Simulation summary

Task: estimate the DFT-PBEsol result for BaLiSb2Tl (I-4m2, tetragonal).
Answer: electronic density of states near the Fermi level (within about 0.2 eV) 0.200 states/eV per atom, G_Hill 10.34 GPa, VRH Young's modulus 28.26 GPa, single-crystal elastic constant C11 53.30 GPa, single-crystal elastic constant C12 16.46 GPa and single-crystal elastic constant C13 29.72 GPa

Task: estimate the DFT-PBEsol result for CoMo (P4/mmm, tetragonal) (+1% biaxial strain in the (001) plane).
Answer: electronic density of states near the Fermi level (within about 0.2 eV) 0.698 states/eV per atom, mean Fermi velocity ⟨v_F⟩ 4.861 10⁵ m/s, strain energy E_s 3.593 meV per atom and mean in-plane stress σ_∥ (positive = tensile) 4.723 GPa